Q: What does r²SCAN+rVV10 give for a film of trigonal ZrS2(0001) on trigonal CaMg2As2(0001)?
A: The separation work is 0.521 J m⁻², the shortest interatomic distance across the interface is 2.69 Å and the interface dipole (ID) is 1.33 eV.

Q: What does r²SCAN+rVV10 give for I41/amd Sn(100) on Pnnm Pd2B(101)?
A: The separation work is 2.06 J m⁻², the shortest interatomic distance across the interface is 2.68 Å and the junction contact potential is -1.16 eV.

Q: What does r²SCAN+rVV10 give for P63/mmc Ru(10-10) on R32 Ni3S2(10-11)?
A: The separation work is 3.11 J m⁻², the shortest interatomic distance across the interface is 2.29 Å and the junction contact potential is 0.103 eV.

Task: estimate the r²SCAN+rVV10 result for Sn(100) on a ZrO2(111) (baddeleyite structure) substrate (remark: this method failed a lab check: a work of adhesion's change between two substrates).
Answer: ideal work of separation (W_sep) 0.470 J m⁻², work of adhesion (limited to the metal's work of cohesion) 0.473 J m⁻² and contact angle θ 102 deg

Q: What does r²SCAN+rVV10 give for a film of α2-Ti3Al(10-10) on monoclinic ZrO2(110) (remark: this method failed a lab check: work of separation)?
A: The separation work is 2.44 J m⁻².

Task: estimate the r²SCAN+rVV10 result for a film of tetragonal TiAl3(001) on tetragonal TmOI(001), lattice match 2 (remark: this method failed a lab check: work of separation).
Answer: separation work 0.302 J m⁻²

Task: estimate the r²SCAN+rVV10 result for a film of tetragonal FePt(101) on tetragonal NbTe4(111).
Answer: separation work 1.61 J m⁻², shortest interatomic distance across the interface 2.52 Å and junction contact potential 0.353 eV

Q: What does r²SCAN+rVV10 give for P21/c La2Si2O7(011) on P63/mmc WS2(0001)?
A: The separation work is 0.339 J m⁻², the shortest interatomic distance across the interface is 3.11 Å and the interface dipole (ID) is -0.463 eV.